The recoil ejection of H from the surface of silicon (111) terminated by hydrogen on each top silicon atom, then given 6.9 more hydrogen atoms per nm² (outermost H atom with 1 H-Si bond to the surface, 4.243 eV recoil along the outward surface normal, 1.15 nm² cell, 0 K, single trajectory) was studied in r2SCAN molecular dynamics, where its force pulling the H back (at 1.94 fs) equals 2.20 eV/Å, its force pulling the H back (at 4.16 fs) equals 2.75 eV/Å, its force pulling the H back (at 7.02 fs) equals 1.93 eV/Å, its force pulling the H back (at 11.61 fs) equals 0.90 eV/Å and its force pulling the H back (at 20.76 fs) equals 0.32 eV/Å.